Simulation summary

With HSE06, we obtain for a neutral B interstitial defect (B_i) in ScRhZn4 (F-43m, #216) (24-atom cell) a calculated electronic gap between occupied and empty levels of 0.000 eV. Calculations on YMoN3 (Pmc21, #26) with r2SCAN yield an average volume per atom of 13 Å³/atom. With r2SCAN, we obtain for a (10-11)-oriented surface of KTaO3 (potassium tantalate) (R-3, #148) (13.6 Å film) an IP of 6.2 eV. Calculations on a Zr2CoSi2(010) slab (C2/m, #12) (5.8 Å film) with HSE12s (remark: doubtful: it includes the strain energy of another functional's geometry) yield a γ_surf of 2.6 J/m2.